Simulation summary

According to r²SCAN+D3(BJ)-ATM, CaSnTeO6 in P312 (remark: doubtful: it includes the strain energy of another functional's geometry) has an E_f of -1.99 eV per atom.
At the r2SCAN level, MgCdHg2Se4 in I-42m shows an E_f of -0.68 eV per atom.
According to PET-OMat-S (machine-learned potential), ZrTaSi in I4/mmm has an E_f of -0.71 eV per atom.
At the HSE06 level, Ga7P3As2Sb2 in Cm (remark: doubtful: it includes the strain energy of another functional's geometry) shows an E_f of -0.38 eV per atom.